Simulation summary

Task: estimate the DFT (r2SCAN) result for an In atom (neighbours O at 2.08, 2.14, 2.26, 2.33 and 2.41 Å; H at 1.78 Å; nearest metal Ga at 2.92 Å; 1.78 Å from the defect) at interstitial H (charge -1; as H on metal; nearest metals In at 1.8 Å, Ga at 2.1 Å, In at 2.3 Å, Ga at 3.3 Å and In at 3.4 Å) in amorphous In-Ga oxide (In:Ga = 1:1) (remark: not checked against measurements; a learned potential made the glass; usually not the lowest form at this charge; without the cell's charged background, about 0.2 eV higher per unit of positive charge; with the core hole its sign may differ).
Answer: In 1s BE shift (initial state only) vs. mean In BE of the defect-free film -0.24 eV and initial-state In 1s core-level binding energy shift relative to the same atom in the defect-free structure -0.63 eV

Task: estimate the r2SCAN on r2SCAN+rVV10 geometries result for the reaction Si-O + H2 → Si-H + H-O of one molecule with one Si-O bond in amorphous SiOCN with 11% H (modelled as Si40O40N18C10H14) (mean over 3 typical bonds) (remark: barely checked against measurements; the glass is a bond-switching model; probably about 0.2 eV too low, to judge by coupled cluster on molecules; at some sites the attacked bond doesn't fully break).
Answer: ΔE‡ (relative to the separated gas molecule and glass) 2.91 eV and activation energy E_a from the lowest-energy pre-reaction state at the bond 2.82 eV

Experimentally, Cu3Pd (Pm-3m) has a = 3.65 Å (L1_2).
Task: estimate the DFT (PBEsol) result for Cu3Au-type Cu₃Pd.
Answer: cell parameter a 3.654 angstrom

Task: estimate the HSE06 on r2SCAN geometries result for an In atom (bonded to 5 O at 2.08 to 2.28 Å) in amorphous In-Ga-Zn-O (In:Ga:Zn = 2:1:2) (quenched sample no. 2, free of defects) (remark: such values missed their lab check, which had only other elements; a learned potential made the glass).
Answer: ¹¹⁵In NQCC (C_Q) -245 MHz